Calculated properties

1. gas-phase electron–TaI3 collision process yielding the TaI2⁺ fragment ion, a neutral I atom and 2 free electrons: CCSD(T)//ωB97X-D3(BJ) (remark: not checked against measurements; includes a large, rough spin-orbit shift; a ground state's spin is unsure) minimum energy thermochemically required for the reaction at 0 K 10.64 eV
2. gas-phase dissociative ionization e⁻ + BBr3(py) → BBr3 + pyridine⁺ + 2 e⁻, py: pyridine: B2GP-PLYP-D3(BJ)//ωB97X-D3(BJ) (remark: not checked against measurements) minimum energy thermochemically required for the reaction at 0 K 10.40 eV
3. the gas-phase dissociative ionization e⁻ + Ni(PMe3) → Ni⁺ + PMe3 + 2 e⁻: r²SCAN-D4//ωB97X-D3(BJ) (remark: not checked against measurements; a ground state's spin is unsure) minimum energy thermochemically required for the reaction at 0 K 9.86 eV
4. reaction CoBr(CO)(g) + e⁻ → CoBr(g) + CO⁺(g) + 2e⁻: B2GP-PLYP-D3(BJ)//ωB97X-D3(BJ) (remark: not checked against measurements; the double hybrid and the other functionals disagree; spin-contaminated; an electronic state is unsure) minimum energy thermochemically required for the reaction at 0 K 16.70 eV
5. gas-phase DEA reaction CrOF2 + e⁻ → CrF2 + O⁻: B2GP-PLYP-D3(BJ)//ωB97X-D3(BJ) (remark: not checked against measurements; spin-contaminated) minimum energy thermochemically required for the reaction at 0 K 3.26 eV
6. gas-phase dissociative electron attachment e⁻ + TeMe(SH) → TeMe⁻ + SH: PBE0-D3(BJ)//ωB97X-D3(BJ) (remark: not checked against measurements) minimum energy thermochemically required for the reaction at 0 K 0.64 eV
7. the gas-phase dissociative electron attachment e⁻ + GaMe2(OtBu) → GaMe(OtBu)⁻ + CH3: B2GP-PLYP-D3(BJ)//ωB97X-D3(BJ) (remark: not checked against measurements) minimum energy thermochemically required for the reaction at 0 K 1.73 eV
8. electron-impact ion-pair formation from gas-phase BCl2(OH) yielding BCl2⁺ and OH⁻: ωB97M-V//ωB97X-D3(BJ) (remark: not checked against measurements) minimum energy thermochemically required for the reaction at 0 K 11.86 eV
9. gas-phase dissociative ionization e⁻ + Zr(NH2)3(NMe2) → Zr(NH2)2(NMe2)⁺ + NH2 + 2 e⁻: PBE0-D3(BJ)//ωB97X-D3(BJ) (remark: not checked against measurements) minimum energy thermochemically required for the reaction at 0 K 9.57 eV
10. the gas-phase dissociative ionization e⁻ + SnOCl → SnO + Cl⁺ + 2 e⁻: B2GP-PLYP-D3(BJ)//ωB97X-D3(BJ) (remark: not checked against measurements) minimum energy thermochemically required for the reaction at 0 K 14.52 eV
11. Cl⁺ fragment ion production via e⁻ + PFCl → PF + Cl⁺ + 2e⁻ in the gas phase: CCSD(T)//ωB97X-D3(BJ) (remark: not checked against measurements) minimum energy thermochemically required for the reaction at 0 K 16.31 eV
12. gas-phase DEA reaction WCl4Br + e⁻ → WCl4 + Br⁻: B2GP-PLYP-D3(BJ)//ωB97X-D3(BJ) (remark: not checked against measurements) minimum energy thermochemically required for the reaction at 0 K -0.91 eV
13. gas-phase dissociative ionization e⁻ + Sn(dmamp)2 → Sn(dmamp) + dmamp⁺ (rearranged) + 2 e⁻, dmamp: 1-dimethylamino-2-methyl-2-propoxo: r²SCAN-D4//ωB97X-D3(BJ) (remark: not checked against measurements) minimum energy thermochemically required for the reaction at 0 K 8.68 eV
14. O⁺ fragment ion production via e⁻ + P(O)H → PH + O⁺ + 2e⁻ in the gas phase: r²SCAN-D4//ωB97X-D3(BJ) (remark: not checked against measurements) minimum energy thermochemically required for the reaction at 0 K 19.36 eV
15. dissociative electron attachment to gas-phase SnHF yielding SnF⁻ + H: ωB97M-V//ωB97X-D3(BJ) (remark: not checked against measurements) minimum energy thermochemically required for the reaction at 0 K 1.49 eV
16. electron-induced heterolytic cleavage C2F5I → CF2ICF2⁺ + F⁻ in the gas phase, parent molecule: pentafluoroiodoethane: ωB97M-V//ωB97X-D3(BJ) (remark: not checked against measurements) minimum energy thermochemically required for the reaction at 0 K 10.39 eV
17. the gas-phase dissociative electron attachment e⁻ + CFBr3 → CBr3⁻ + F: ωB97M-V//ωB97X-D3(BJ) (remark: not checked against measurements) minimum energy thermochemically required for the reaction at 0 K 2.20 eV
18. gas-phase dissociative ionization e⁻ + Te(iPr)2 → Te(iPr) + iPr⁺ + 2 e⁻: CCSD(T)//ωB97X-D3(BJ) (remark: not checked against measurements; a structure keeps a stray imaginary mode) minimum energy thermochemically required for the reaction at 0 K 9.51 eV
19. gas-phase TeBr⁺ production via e⁻ + TeBr(NH2) → TeBr⁺ + NH2 + 2e⁻: PBE0-D3(BJ)//ωB97X-D3(BJ) (remark: not checked against measurements) minimum energy thermochemically required for the reaction at 0 K 10.91 eV
20. gas-phase dissociative electron attachment e⁻ + RhCp(CO)(NMe3) → Rh(CO)(NMe3)⁻ + Cp: PBE0-D3(BJ)//ωB97X-D3(BJ) (remark: not checked against measurements) minimum energy thermochemically required for the reaction at 0 K 2.21 eV
21. F⁺ fragment ion production via e⁻ + PFCl2 → PCl2 + F⁺ + 2e⁻ in the gas phase: ωB97M-V//ωB97X-D3(BJ) (remark: not checked against measurements) minimum energy thermochemically required for the reaction at 0 K 22.49 eV
22. the gas-phase dissociative electron attachment e⁻ + PhNHMe → C7H8N⁻ (SMILES C[N]c1ccccc1) + H, parent molecule: N-methylaniline: B2GP-PLYP-D3(BJ)//ωB97X-D3(BJ) (remark: not checked against measurements) minimum energy thermochemically required for the reaction at 0 K 2.17 eV
23. gas-phase dissociative electron attachment e⁻ + NHtBu → tBu + NH⁻, parent molecule: tert-butylaminyl radical: r²SCAN-D4//ωB97X-D3(BJ) (remark: not checked against measurements) minimum energy thermochemically required for the reaction at 0 K 2.81 eV
24. the gas-phase dissociative ionization e⁻ + IrO2I → IrO2⁺ + I + 2 e⁻: CCSD(T)//ωB97X-D3(BJ) (remark: not checked against measurements; some of this molecule's thresholds have a large triples correction; includes a large, rough spin-orbit shift) minimum energy thermochemically required for the reaction at 0 K 12.90 eV
25. the gas-phase dissociative ionization e⁻ + CF3CF=CHF → CHF=CF⁺ + CF3 + 2 e⁻, parent molecule: (Z)-1,2,3,3,3-pentafluoropropene: ωB97M-V//ωB97X-D3(BJ) (remark: a ground state's spin is unsure) minimum energy thermochemically required for the reaction at 0 K 14.40 eV
26. Cl⁺ fragment ion production via e⁻ + GeCl3(OH) → GeCl2(OH) + Cl⁺ + 2e⁻ in the gas phase: CCSD(T)//ωB97X-D3(BJ) (remark: not checked against measurements) minimum energy thermochemically required for the reaction at 0 K 16.84 eV
27. gas-phase dissociative ionization e⁻ + CoCp(CO) → Co(CO) + Cp⁺ + 2 e⁻: ωB97M-V//ωB97X-D3(BJ) (remark: not checked against measurements; unsure, as CCSD(T) disagrees; spin-contaminated) minimum energy thermochemically required for the reaction at 0 K 12.14 eV
28. gas-phase dissociative ionization e⁻ + PH2(tBu) → PH(tBu) + H⁺ + 2 e⁻: B2GP-PLYP-D3(BJ)//ωB97X-D3(BJ) (remark: not checked against measurements) minimum energy thermochemically required for the reaction at 0 K 16.94 eV
29. gas-phase dissociative ionization e⁻ + Si(iPr)Cl2 → Si(iPr)Cl + Cl⁺ + 2 e⁻: PBE0-D3(BJ)//ωB97X-D3(BJ) (remark: not checked against measurements) minimum energy thermochemically required for the reaction at 0 K 16.57 eV
30. gas-phase DEA reaction AlCl(NH2)2 + e⁻ → Al(NH2)2 + Cl⁻: r²SCAN-D4//ωB97X-D3(BJ) (remark: not checked against measurements) minimum energy thermochemically required for the reaction at 0 K 1.59 eV
31. the gas-phase dissociative ionization e⁻ + HONO → NO + OH⁺ + 2 e⁻, parent molecule: nitrous acid: PBE0-D3(BJ)//ωB97X-D3(BJ) minimum energy thermochemically required for the reaction at 0 K 15.05 eV
32. gas-phase ion-pair formation e⁻ + HfCp2Me2 → HfCpMe2⁺ + Cp⁻ + e⁻: B2GP-PLYP-D3(BJ)//ωB97X-D3(BJ) (remark: not checked against measurements) minimum energy thermochemically required for the reaction at 0 K 8.77 eV